First-principles data

Ge (Fd-3m), ordered alloy with Si substituting for 1 of 32 Ge atoms, cell formula Ge31Si, SG I-43m, charge 0, tensile axis [111], other σ_ij = 0
functional: r²SCAN
spacing of the Ge-Ge neighbours stretched most by the load at 0% strain in tension: 2.462 Å
spacing of the Ge-Ge neighbours stretched most by the load at 1% strain in tension: 2.478 Å
spacing of the Ge-Ge neighbours stretched most by the load at 2.5% strain in tension: 2.504 Å
spacing of the Ge-Ge neighbours stretched most by the load at 5% strain in tension: 2.549 Å
spacing of the Ge-Ge neighbours stretched most by the load at 7.5% strain in tension: 2.599 Å
spacing of the Ge-Ge neighbours stretched most by the load at 10% strain in tension: 2.655 Å